Simulation summary

compound  space group  system  theory  result
B₃As₂P  #44  -  HSE06+D3  formation energy -0.27 eV/atom
Lu₂Cr₃O₁₂  #70  Ag in an interstitial position (Agᵢ)  r2SCAN  volume that one added Ag atom takes up 3.3 Å³; change of the cell's net moment with one Ag atom added 0.86 μB
Ba2Th3O8  P-1  -  HSE06  computed band gap 4.42 eV
TiTa₄N₅  #166  -  r2SCAN  net magnetic moment 0.00 μB/atom